compound & system & functional & remark & result \\
\hline
amorphous indium zinc oxide with an atomic In:Zn ratio of 2:1 & H atom (neighbours Zn at 1.61 Å (which has 3 O), Zn at 1.66 Å (3 O); nearest O at 2.54 and 2.55 Å) at an O vacancy holding one H (charge 0; as H on metal; the missing O was bonded to 2 In and 2 Zn; nearest metals Zn at 1.8 Å, Zn at 2.1 Å, In at 2.5 Å, In at 2.8 Å and In at 3.1 Å) & HSE06 on r²SCAN geometries & a learned potential made the glass; it may ionize in a larger cell; this form is never the stable one in HSE06 & spin-up minus spin-down s-electron count in the atomic PAW sphere 0.008 electrons \\
amorphous In-Ga-Zn-O (In:Ga:Zn = 1:3:6) & O atom (neighbours Zn at 1.83 Å (which has 2 O), Zn at 1.91 Å (4 O), Zn at 1.96 Å (4 O); 3.29 Å from the defect) at an O vacancy holding one H (charge 0; as H on metal; the missing O was bonded to 2 Ga and 2 Zn; nearest metals Zn at 2.0 Å, Zn at 2.1 Å, Ga at 2.1 Å, Ga at 2.3 Å and Zn at 3.1 Å) & LAK on r²SCAN geometries & a learned potential made the glass; this form is never the stable one in HSE06 & spin-up minus spin-down s-electron count in the atomic PAW sphere 0.003 electrons; atomic p spin population (PAW sphere) 0.061 electrons \\
amorphous In-Ga oxide (In:Ga = 1:1) & Ga atom (neighbours O at 1.86, 1.90, 1.99 and 2.11 Å; nearest metal Ga at 2.92 Å; 1.92 Å from the defect) with the most spin in its sphere at an O vacancy with one H 3.1 Å away (charge 0; as H on metal; the missing O was bonded to 1 In and 2 Ga; the metals nearest to the vacant site are Ga at 1.9 Å, Ga at 2.2 Å, In at 2.2 Å, Ga at 2.6 Å and Ga at 3.5 Å) & LAK on r²SCAN geometries & a learned potential made the glass; it may ionize in a larger cell; this form is never the stable one in HSE06 & spin-up minus spin-down s-electron count in the atomic PAW sphere 0.100 electrons; atomic p spin population (PAW sphere) 0.087 electrons; atomic d spin population ρd within the PAW radius 0.003 electrons \\
low-density amorphous structure of InGaZnO4 at 4.75 grams per cubic centimetre & Ga atom (neighbours O at 1.84, 1.85, 1.89 and 2.02 Å; nearest metal Zn at 2.78 Å; 2.25 Å from the defect) at an O vacancy with one H 4.1 Å away (charge 0; as H on metal; the missing O was bonded to 1 In and 2 Ga; the metals nearest to the vacant site are In at 1.7 Å, Ga at 2.3 Å, Zn at 2.3 Å, Zn at 3.8 Å and Ga at 3.8 Å) & LAK on r²SCAN geometries & a learned potential made the glass; this form is never the stable one in HSE06 & spin-up minus spin-down s-electron count in the atomic PAW sphere 0.001 electrons; atomic p spin population (PAW sphere) 0.010 electrons; atomic d spin population ρd within the PAW radius 0.011 electrons \\
amorphous gallium zinc oxide with an atomic Ga:Zn ratio of 1:1 & O atom (neighbours Ga at 1.84 Å (which has 4 O), Ga at 1.85 Å (3 O), Ga at 1.89 Å (5 O); 3.17 Å from the defect) at an O vacancy holding one H (charge 0; as H on metal; the missing O was bonded to 2 Ga and 1 Zn; nearest metals Ga at 1.7 Å, Ga at 1.9 Å, Zn at 2.3 Å, Zn at 3.0 Å and Zn at 3.3 Å) & r2SCAN meta-GGA & a learned potential made the glass; it may ionize in a larger cell; this form is never the stable one in HSE06 & spin-up minus spin-down s-electron count in the atomic PAW sphere 0.010 electrons; atomic p spin population (PAW sphere) 0.039 electrons \\
amorphous gallium zinc oxide with an atomic Ga:Zn ratio of 1:5 & Zn atom (neighbours O at 1.88, 1.99 and 2.01 Å; nearest metal Ga at 2.70 Å; 1.94 Å from the defect) at an O vacancy with one H 3.4 Å away (charge 0; as H on metal; the missing O was bonded to 1 Ga and 3 Zn; the metals nearest to the vacant site are Ga at 1.6 Å, Zn at 1.9 Å, Zn at 2.4 Å, Zn at 2.5 Å and Zn at 3.3 Å) & LAK on r²SCAN geometries & a learned potential made the glass; the structure isn't a minimum in HSE06; this form is never the stable one in HSE06 & spin-up minus spin-down s-electron count in the atomic PAW sphere 0.030 electrons; atomic p spin population (PAW sphere) 0.048 electrons; atomic d spin population ρd within the PAW radius 0.016 electrons \\
amorphous In-Ga-Zn-O (In:Ga:Zn = 3:2:1) & H atom (neighbours Zn at 1.74 Å (which has 4 O), In at 1.94 Å (4 O); nearest O at 2.72 and 2.81 Å) at an O vacancy holding one H (charge 0; as H on metal; the missing O was bonded to 2 In, 1 Ga and 1 Zn; nearest metals Zn at 1.9 Å, Ga at 2.0 Å, In at 2.5 Å, In at 3.0 Å and In at 3.6 Å) & r2SCAN meta-GGA & a learned potential made the glass; it may ionize in a larger cell; this form is never the stable one in HSE06 & spin-up minus spin-down s-electron count in the atomic PAW sphere 0.023 electrons \\
amorphous gallium zinc oxide with an atomic Ga:Zn ratio of 1:2 & Zn atom (neighbours O at 1.85, 1.86 and 2.00 Å; nearest metal Zn at 2.87 Å; 4.52 Å from the defect) at an O vacancy holding one H (charge 0; as H on metal; the missing O was bonded to 1 Ga and 2 Zn; nearest metals Zn at 1.7 Å, Ga at 1.9 Å, Zn at 2.3 Å, Zn at 3.2 Å and Zn at 3.4 Å) & HSE06 on r²SCAN geometries & a learned potential made the glass; it may ionize in a larger cell; this form is never the stable one in HSE06 & spin-up minus spin-down s-electron count in the atomic PAW sphere 0.004 electrons; atomic p spin population (PAW sphere) 0.002 electrons; atomic d spin population ρd within the PAW radius 0.000 electrons \\